Computed values

alpha-Al2O3, lanthanum-zirconium pair (La(Al)–Zr(Al)), charge 0, spin 1/2, about C3 symmetry, nucleus: O with 3 Al at 1.81 to 1.94 Å and 1 La at 2.15 Å, 4.06 Å from the atom with the most spin, mean of 3 alike / r²SCAN on HSE06 geometries / ¹⁷O nuclear quadrupole coupling e²Qq/h 3.80 MHz / spin density integrated over the atom's Voronoi cell 0.004 electrons
rutile TiO2 in P42/mnm, Rh on Ti's site, charge +1, spin 1, about Cs symmetry, nucleus: O with 3 Ti at 1.93 to 1.98 Å, 3.53 Å from the atom with the most spin, mean of 2 alike / r²SCAN on HSE06 geometries / ¹⁷O nuclear quadrupole coupling e²Qq/h 1.54 MHz / spin density integrated over the atom's Voronoi cell 0.014 electrons
monoclinic ZrO2, calcium-nitrogen pair (Ca(Zr)–N(O)), charge +2, spin 1/2, on the O site with 3 Zr at a mean 2.09 Å, about C1 symmetry, nucleus: O with 1 N at 1.37 Å and 3 Zr at 2.27 to 2.39 Å, 1.37 Å from the atom with the most spin / r²SCAN on HSE06 geometries / ¹⁷O nuclear quadrupole coupling e²Qq/h -12.1 MHz / spin density integrated over the atom's Voronoi cell 0.113 electrons
monoclinic HfO2 in P21/c, magnesium-nitrogen pair (Mg(Hf)–N(O)), charge 0, spin 1/2, on the O site with 3 Hf at a mean 2.08 Å, about C1 symmetry, nucleus: O with 3 Hf at 2.14 to 2.18 Å and 1 Mg at 2.29 Å, 2.67 Å from the atom with the most spin / PBEsol on HSE06 geometries (remark: the sign means little, as η is near 1) / ¹⁷O nuclear quadrupole coupling e²Qq/h -0.85 MHz
wurtzite ZnO in P63mc, Ag on Zn's site next to a vacancy of Zn, charge -2, spin 1/2, about Cs symmetry, nucleus: O with 3 Zn at 1.89 Å, 3.33 Å from the atom with the most spin, mean of 2 alike / r²SCAN on HSE06 geometries / ¹⁷O nuclear quadrupole coupling e²Qq/h 3.97 MHz / spin density integrated over the atom's Voronoi cell 0.011 electrons
zircon-type HfSiO4, substitutional zinc on the hafnium site, charge -1, spin 1/2, about Cs symmetry, nucleus: O with 1 Si at 1.57 Å and 1 Hf at 2.09 Å, 2.54 Å from the atom with the most spin / PBEsol on HSE06 geometries (remark: this charge is never the stable one; the sign means little, as η is near 1) / ¹⁷O nuclear quadrupole coupling e²Qq/h 3.28 MHz